First-principles data

- perovskite-type SrHfO3 co-doped on the Hf sublattice with 1 Zn and 2 Nb per 8 formula units, lowest-energy configuration found, zero stress, space group P-1, pseudocubic axes with a ≤ b ≤ c: PBEsol on r²SCAN+rVV10 geometries (remark: not checked against measurements) mean Born dynamical charge of oxygen in the a direction -2.77 e, average Z*bb(O) -2.74 e, mean cc component of the Born effective charge tensor of O -2.75 e